First-principles data

At the DFT (LDA) level, a sheet of GaS (space group R-3m) (3 layers) shows an ionization energy of 5.82 eV. Experiment gives GaS (P63/mmc) an ionisation energy of 6.5 eV.
According to DFT-r2SCAN, a (100)-oriented surface of rutile germanium dioxide (space group P4₂/mnm) (6.6 Å thick film) has an ionization energy of 8.89 eV.
According to DFT-PBE, a 2D form of Ge₂SbScSe₅ (remark: doubtful) has an ionization energy of 4.79 eV.
According to DFT (LDA), a sheet of PbSnS2 (space group Amm2) (3 layers) (remark: doubtful) has an ionization energy of 3.34 eV.
According to HSE03, a (112̄0)-oriented surface of CuPt-type As₂GaIn (10.4 Å thick film) has an ionization energy of 5.16 eV.
According to HSE06@PBE, a (010)-oriented surface of Ge₄SSnTe₄ (space group Cm) (4.2 Å thick film) has an ionization energy of 5.04 eV.
At the HSE06@PBE level, a (100)-oriented surface of GeO₄Si (space group Cmmm) (6.1 Å thick film) shows an ionization energy of 9.59 eV.
According to PBE0@PBE, a (001)-oriented surface of AlTaO₄ (aluminum tantalate) (space group C2/m) (6.2 Å thick film) has an ionization energy of 8.48 eV.